With DFT (r2SCAN), we obtain for the Bi4 O11 Ta2(100) surface [P-1, #2] a surface energy of 0.6 J/m2.
With r2SCAN+rVV10, we obtain for the Cu2 Se3 Sn1 Te1 Zn1(110) surface [P1, #1] (remark: may be polar) a surface energy of 0.5 J/m2.
With r2SCAN+rVV10, we obtain for the (010) surface of CoSbS (cobalt antimony sulfide) [Pca21, #29] (nonmagnetic calculation) a surface energy of 1.0 J/m2.
Calculations on the (10-1) surface of SrAl2O4 (strontium aluminate) [P21/c, #14] with DFT (r2SCAN) (remark: perhaps lowered by a distortion) yield a surface energy of 1.4 J/m2.